With HSE06 on r²SCAN+rVV10 geometries, we obtain for zinc blende GaN doped with 8.33% B on the cation sites (stress-free, one quasi-random Ga44B4N48 cell) (remark: this method missed its lab check) a computed band gap (counting any defect levels) of 3.30 eV.
With RPBE//r²SCAN+rVV10, we obtain for the removal of one surface atom as SiF4(g) on SiO2(101) (α-cristobalite, starting termination 4.9 F/nm², then O → 2 F at 1.8 sites/nm²) (1.63 nm² cell) (remark: not checked against measurements; an upper bound) a removal energy (at the easiest site found, with any ligands taken from the surface) of 1.64 eV.
With r²SCAN with a full core hole, we obtain for an O atom (neighbours Ga at 1.82 Å (which has 4 O), Zn at 1.94 Å (4 O), In at 2.04 Å (4 O)) in low-density amorphous InGaZnO4 (4.75 g/cm³) (defect-free, quenched sample 2, 1 eV broadening, energy scale calibrated to ZnO's measured peak) (remark: not checked against measurements; a learned potential made the glass) a peak cross-section of the O K-edge absorption (1st of 2 peaks) of 1.11 Mb and a peak cross-section of the O K-edge absorption (2nd of 2 peaks) of 0.49 Mb.
Calculations on the reaction Rh(acac)(cod)(g) + 11 NH3(g) → Rh(s) + 11 HCN(g) + 2 CO(g) + 41/2 H2(g) (acac: acetylacetonate, cod: 1,5-cyclooctadiene) with optB88-vdW//rev-vdW-DF2 (remark: this method missed its lab check, putting depositions too far uphill) yield an electronic reaction energy of 26.00 eV, a reaction free energy with each gas at 1 bar (200 °C) of 7.03 eV, a reaction free energy with each gas at 1 bar (300 °C) of 4.09 eV and a reaction free energy with each gas at 1 bar (400 °C) of 1.10 eV.
With r²SCAN+rVV10, we obtain for a freestanding (-101)-oriented monoclinic HfO2 (P21/c) thin film with a thickness of 8 cation layers (with 1 × (O replaced by 2 F) on each face per 35 Å² cell) (remark: not checked against measurements) a mean bond length in cation layer 1 (counted from the surface, mean of both faces) of 2.065 Å, a mean bond length in cation layer 2 (counted from the surface, mean of both faces) of 2.125 Å, a mean bond length in cation layer 3 (counted from the surface, mean of both faces) of 2.126 Å and a mean bond length in cation layer 4 (counted from the surface, mean of both faces) of 2.125 Å.
Calculations on the exchange equilibrium [SiO(H2SiO4)(OH)2]^2- + H4SiO4 <=> [SiO(H2SiO4)(H3SiO4)(OH)]^2- + H2O in aqueous medium (ligand, in any protonation state: silicate) with DLPNO-CCSD(T)/CBS//B3LYP-D4 plus ωB97M-V/SMD solvation with no outer waters (remark: not checked against measurements, and ωB97M-V/SMD's mean absolute error on binding constants is 8.1 log units) yield a log10 of the equilibrium constant at 25 °C of 6.9.
With B3LYP-D4/C-PCM, we obtain for the second transition state in the aqueous oxidation of the Ge-Ge bond of GeH2F-GeH3 (a cluster model of germanium) by H2O2 (3 further explicit waters, etchant at 1 mol/L, multistep oxidation; at this point: 2 Ge-O bonds form, Ge-Ge breaks and O-O breaks) a Ge-Ge distance (bond to the leaving group) of 2.541 Å, a magnitude of the imaginary frequency of 502 cm-1, a Ge-O distance (forming bond) of 3.180 Å and an angle between the forming bond and the bond to the leaving group of 96 degrees.
With HSE06 + Boltzmann transport with a constant relaxation time, we obtain for K (space group Cmcm) (r2SCAN structure, axes a < b < c) (remark: the same calculation in r2SCAN missed its lab check on Hall coefficients for a constant mean free path; in the main functional it relaxed into a higher symmetry) an ordinary weak-field Hall coefficient at 295 K (negative if electron-like) (field along a) of -4.85 ×10⁻¹⁰ m³/C, an ordinary weak-field Hall coefficient at 295 K (negative if electron-like) (field along b) of -4.84 ×10⁻¹⁰ m³/C, an ordinary weak-field Hall coefficient at 295 K (negative if electron-like) (field along c) of -4.79 ×10⁻¹⁰ m³/C and an ordinary weak-field Hall coefficient at 295 K (negative if electron-like) (averaged over directions) of -4.83 ×10⁻¹⁰ m³/C.
With PW6B95-D3(BJ)//ωB97X-D3(BJ), we obtain for the gas-phase oxidative addition MoCp2 + Si2H6 → Mo(SiH3)2Cp2 (remark: the same calculation in ωB97M-V missed its lab check on transition metals' reaction enthalpies) a reaction enthalpy at 298 K of -191.1 kJ/mol.
With hybrid DFT (HSE06), we obtain for a Cl interstitial defect (Cl_i) in wurtzite BeO (remark: a lower state may be missing; the guest may have taken a host atom's site; this method missed its lab check) a highest stable charge of 1 e and a lowest stable charge of -1 e.
Calculations on gaseous TeF⁺ (triplet, cation of: tellurium monofluoride) with ωB97X-D3(BJ) yield a zero-point energy of 0.046 eV and a harmonic wavenumber of 750 cm-1.
With transition-state theory on r²SCAN+rVV10, we obtain for the reaction MoO2Cl2 → MoO2Cl* + Cl* at a full inhibitor layer of diethyl sulfide (bound by Et2S → C2H5S* + C2H5*; 2.2 per nm²) on bare (100) face of TiN (1.78 nm² cell, gas at 10 Pa) (remark: not checked against measurements; its electronic state is in doubt; with estimated vibrations) a Arrhenius activation energy of the reaction from the adsorbed state (400 °C) of 1.08 eV, a log10 of the prefactor of the reaction from the adsorbed state in s⁻¹ (400 °C) of 13.2, a log10 of the rate constant of the reaction from the adsorbed state in s⁻¹ (400 °C) of 5.1, a log10 of the reverse rate constant in s⁻¹ (400 °C) of 2.4 and a log10 of the forward rate per site in s⁻¹, ignoring the reverse reaction (400 °C) of 4.1.
With PBE0-D3(BJ)//ωB97X-D3(BJ), we obtain for H⁻ production by DEA to gas-phase SbH2Br with SbHBr as the neutral fragment (remark: not checked against measurements) a thermochemical threshold energy at 0 K of 2.01 eV.
With LAK on r²SCAN geometries, we obtain for a Ga atom (neighbours O at 1.82, 1.90, 1.99, 2.00 and 2.01 Å; nearest metal Ga at 2.89 Å; 2.43 Å from the defect) at interstitial H (charge +1; as a hydroxyl; nearest metals Ga at 2.4 Å, Ga at 2.5 Å, Ga at 2.6 Å, Ga at 2.6 Å and Ga at 2.7 Å) in amorphous-phase Ga2O3 (remark: such values missed their lab check; a learned potential made the glass) a quadrupole coupling C_Q of ⁷¹Ga of -13.5 MHz and a field-gradient asymmetry η of 0.42.
Calculations on the 12 non-hydroxyl O atoms (those within 4 Å of the defect) at interstitial H (charge -1; as a hydroxyl; nearest metals Ga at 2.3 Å, Ga at 2.4 Å, Ga at 2.4 Å, Ga at 2.9 Å and Ga at 3.0 Å) in amorphous oxide of Ga and Zn in the atomic ratio 5:1 with DFT (r2SCAN) (remark: not checked against measurements; a learned potential made the glass; metals trap two of the electrons, and in HSE06 such forms are almost never as stable as charge +1; without the cell's charged background, about 0.2 eV higher per unit of positive charge) yield a mean initial-state O 1s binding-energy shift (relative to the same atoms without the defect) of -0.33 eV.
Calculations on gaseous P(NMe2)2 (name: bis(dimethylamido)phosphorus) with binary-encounter-Bethe (BEB) theory on Hartree-Fock orbitals with an ωB97M-V threshold (remark: not checked against measurements) yield an electron-impact ionization rate coefficient (Maxwellian electrons, kT = 2 eV) of 1.3e-15 m³/s, an electron-impact ionization rate coefficient (Maxwellian electrons, kT = 3 eV) of 6.3e-15 m³/s, an electron-impact ionization rate coefficient (Maxwellian electrons, kT = 5 eV) of 3e-14 m³/s and an electron-impact ionization rate coefficient (Maxwellian electrons, kT = 10 eV) of 1.4e-13 m³/s.
With ωB97M-V/SMD//B3LYP-D4 with 12 explicit outer waters and a learned potential's vibrations, we obtain for the aqueous conversion of [Bi(C2H3N3)(OH)(H2O)6]²⁺ (dodecahedral, singlet, ligand bound by 1 ring N, protonated at ring N) to [Bi(C2H3N3)(OH)(H2O)3]²⁺ (square pyramidal, singlet, ligand bound by 1 ring N, protonated at ring N) (balanced by liquid water; ligand, in any protonation state: 1,2,4-triazole) (remark: not checked against measurements; unsure by about 10 kJ/mol) a standard Gibbs energy change at 25 °C of 18.0 kJ/mol.
With r²SCAN+rVV10, we obtain for single niobium adatom on suspended monolayer TiS2 (1T polytype) without defects (at its deepest site) (remark: a lower state that displaces an atom of the sheet isn't counted) a distance from the sheet's mid-plane of 1.24 Å, a Bader charge of Nb of 1.57 e, a Hirshfeld moment of Nb of 0.16 μB, a net spin moment of 3 μB, a shortest Nb-S distance of 2.31 Å and a shortest Nb-Ti distance of 2.68 Å.
With r²SCAN+rVV10, we obtain for a single Co adatom on Cu(100) with Si in a quarter of its top layer (remark: the adatom is metastable, as it's lower once it enters or rearranges the surface; the added element's arrangement is assumed) a distance to the nearest Si atom (at its lowest site) of 2.27 Å, a height above the clean surface's outermost atom (at its lowest site) of 1.47 Å, a Bader charge (at its lowest site) of 0.04 e and a magnitude of its Hirshfeld spin moment (at its lowest site) of 2.02 μB.
With harmonic transition-state theory on r²SCAN+rVV10//rev-vdW-DF2, we obtain for the reaction Mo(N(CH3)2)4* + H* → Mo(N(CH3)2)3* + HN(CH3)2* on Mo(110) (remark: the same calculation in rev-vdW-DF2 missed its lab check on barriers) a log10 of the forward rate constant in s⁻¹ (200 °C, per site at unit coverages) of -2.4, a log10 of the forward rate constant in s⁻¹ (300 °C, per site at unit coverages) of 0.3, a log10 of the forward rate constant in s⁻¹ (400 °C, per site at unit coverages) of 2.2 and a log10 of the backward rate constant in s⁻¹ (300 °C, per site at unit coverages) of -6.4.
Calculations on the reaction Al(N(CH3)2)2(EtCp)* → Al(N(CH3)2)2* + (EtCp)* on Al-terminated RuAl(100) with harmonic transition-state theory on optB88-vdW//rev-vdW-DF2 (remark: the same calculation in rev-vdW-DF2 missed its lab check on barriers) yield a log10 of the forward rate constant in s⁻¹ (200 °C) of 8.2, a log10 of the forward rate constant in s⁻¹ (300 °C) of 9.2, a log10 of the forward rate constant in s⁻¹ (400 °C) of 10.0, a log10 of the backward rate constant in s⁻¹ (300 °C, per site at unit coverages) of 9.6 and a log10 of the reaction probability per collision from the gas (300 °C) of 0.0.
Calculations on a Ge vacancy (VGe) in Ge (at the measured lattice, charge -3, spin 1/2, about C1 symmetry, nucleus: Ge with 3 Ge at 2.49 to 2.54 Å, 3.19 Å from the atom with the most spin) with DD-PBE0 on HSE06 geometries (remark: probably depends on the cell's size; sensitive to the k-mesh) yield a net spin on the atom (in its Voronoi cell) of 0.099 electrons.
Calculations on Se_P at the (110) APB in GaP (space group F-43m) (after sliding sideways from the ideal structure, charge +1) with PBEsol on rescaled r²SCAN geometries (VASP) (remark: not checked against measurements) yield a segregation energy (on the site nearest the fault plane, negative if bound) of 0.484 eV and a segregation energy (on the lowest site near the fault, negative if bound) of -0.013 eV.
With scalar-relativistic Hartree-Fock, we obtain for a neutral Y atom interacting with a neutral Ba atom in vacuum (lowest electronic state found, head-on collision, by centre-of-mass energy) (remark: not checked against measurements) a distance of closest approach (at 1000 eV) of 0.710 Å and a distance of closest approach (at 3000 eV) of 0.504 Å.
With PBEsol ΔSCF on r²SCAN+rVV10 geometries, we obtain for a surface Ru atom (bonded to 9 Ru, and to Cl of the adsorbate; level with the adsorbate-free surface's top heavy atom; one of 3 alike) beside reacted AlCl3 (split into AlCl2 (on Ru) and Cl (on Ru)) on adsorbate-free Ru (0001) facet (coverage 0.99 per nm²) (remark: its lab check passed, but had no case like this; other products may be lower) a core-level Ru 3d5/2 binding energy (from the Fermi level, calibrated to one measured line) of 279.77 eV and a core-level Ru 3d5/2 binding-energy shift (relative to the substrate's own line) of -0.22 eV.
With DFT (r2SCAN), we obtain for Zr2Si (space group I4/mcm) (remark: not checked against measurements) a share of the projected density of states at the Fermi level (Zr s orbitals) of 5 %, a share of the projected density of states at the Fermi level (Zr p orbitals) of 4 %, a share of the projected density of states at the Fermi level (Zr d orbitals) of 81 %, a share of the projected density of states at the Fermi level (Si s orbitals) of 1 %, a share of the projected density of states at the Fermi level (Si p orbitals) of 7 % and a share of the projected density of states at the Fermi level (Si d orbitals) of 1 %.
With ωB97M-V//ωB97X-D3(BJ), we obtain for the gas-phase dissociation AsEt2⁺ → AsEt⁺ + C2H5 (remark: not checked against measurements) a dissociation energy at 0 K of 3.41 eV.
With ωB97M-V without VV10//ωB97X-D3(BJ), we obtain for gaseous Ir(Me-amd)2 (name: bis(N,N'-dimethylacetamidinato)iridium) a dipole moment of 0.08 D.
Calculations on Ni substitution for Si at the Σ11 (113)[1-10] symmetric tilt GB in fluorite NiSi2 (one antisite atom per 0.72 nm²) with RPBE (remark: not checked against measurements) yield a Rice-Wang change in the work of separation per antisite atom (negative if embrittling) (antisite atom at its most stable site on either fracture surface) of 0.50 eV.
With HSE06 ΔSCF on r²SCAN+rVV10 geometries, we obtain for a surface N atom (bonded to 2 Si, and to Hf of the adsorbate; 0.2 Å below the adsorbate-free surface's top heavy atom; one of 3 alike) beside intact adsorbed Hf(NMe2)4 on clean β-Si3N4(0001) surface (coverage 0.67 per nm²) (remark: its lab check passed, but had no case like this; the surface is metastable, as it has a lower form; partly dissociated, with a bond stretched by over 18%) a core-level N 1s binding energy (from the vacuum level of the adsorbate-free surface, calibrated to one measured line) of 402.03 eV and a core-level N 1s binding-energy shift (relative to the substrate's own line) of -0.63 eV.
With PBE0-D4//rev-vdW-DF2, we obtain for solid Cu(C8H5F3NO)2 (C8H5F3NO has SMILES [O-]C(=Cc1ccccn1)C(F)(F)F) (molecular crystal, space group P-1, 2 formula units per primitive cell) (remark: the same calculation in rev-vdW-DF2 missed its lab check on differences between like compounds; melting and decomposition are ignored; this method overstates metal-organics' vapor pressures, on average over tenfold) a log10 of the vapor pressure in Pa (25 °C) of -5.2, a log10 of the vapor pressure in Pa (125 °C) of 0.7, a log10 of the vapor pressure in Pa (175 °C) of 2.6, a log10 of the vapor pressure in Pa (225 °C) of 4.2 and a sublimation temperature at a vapor pressure of 1 Torr of 434 K.
With HSE06 ΔSCF on r²SCAN+rVV10 geometries, we obtain for GaN(0001) with 0.75 ML OH and 0.25 ML H2O together capping every top Ga atom (remark: its lab check passed, but had no case like this; the slab has an unscreened polarization field; the surface is metastable, as it has a lower form; its calibration, in a metal, may not carry over) a core-level Ga 2p3/2 binding energy (interior line, about 6 Å deep, from the vacuum level, calibrated to one measured line) of 1122.35 eV.